r2SCAN+rVV10 gives La4GeAs2 in I-42d a density of electronic states at ε$_{F}$ of 1.02 per eV per atom. r2SCAN gives AgAl$_{4}$Au$_{3}$Ca$_{2}$ in P$\bar{4}$m2, No. 115 a product of resistivity and electron mean free path along the least favourable axis of 36.8 ×10⁻¹⁶ Ω m². r2SCAN predicts that Co$_{2}$GaMn in P4/mmm, No. 123 has a CIELAB lightness L* of 74, an a* of 4, a b* (CIELAB color) of -6 and a C* of 7. r2SCAN+rVV10 predicts that P$_{15}$Sn in P$\bar{1}$, No. 2 has a distance between nearest phosphorus atoms of 2.18 Å and a nearest-neighbour bond length d(Sn–P) of 2.77 Å. r2SCAN predicts that SrPt2CuGa in I-4m2 has a Cu quadrupolar coupling magnitude of 4.06 MHz, a highest Cu NQR frequency of 2.03 MHz, a V$_{zz}$ at the Ga nucleus of -0.48 ×10²¹ V/m², a quadrupole asymmetry parameter for gallium of 0.00, a Ga quadrupolar coupling magnitude of 1.97 MHz and a highest Ga NQR frequency of 0.985 MHz. r2SCAN gives Y3Sc3CuTe2 in P-62m a CIELAB lightness L* of 73, an a* of 2, a b* (CIELAB color) of 8 and a C* of 8. r2SCAN shifted to the HSE06 gap gives AgAlHg$_{2}$S$_{4}$ in I$\bar{4}$2m, No. 121 an ordinary refractive index at 589 nm of 2.78 and a n$_{c}$(589 nm) of 2.73. r2SCAN gives F$_{6}$FrK$_{5}$ in C2/m, No. 12 a m$_{e}$* (DOS) of 0.49 m_0, an effective density of states at the conduction band edge at room temperature of 8.6e+18 cm⁻³, an energy distance from the lowest conduction band to the next of 1.96 eV, a hole mass of 23 m_0, a density of states effective mass of holes of 37 m_0 and a N$_{v}$ at room temperature of 5.7e+21 cm⁻³.